Computed values

Calculations on a Si dangling bond (backed by three O) near the interface of SiO2 on Si0.75Ge0.25(001) strained to Si (3.6 Å into the amorphous SiO2 from interface 2, total charge 0, reaction: Si• + H2 → Si-H + H) with r2SCAN + harmonic transition-state theory (remark: one path at one site in one model; only H's modes are counted; no tunnelling; the same calculation in HSE06 missed its lab check) yield a deuterium kinetic isotope effect (k_H/k_D) on the forward rate constant at 125 °C of 5.1 and a deuterium kinetic isotope effect (k_H/k_D) on the forward rate constant at 400 °C of 3.0.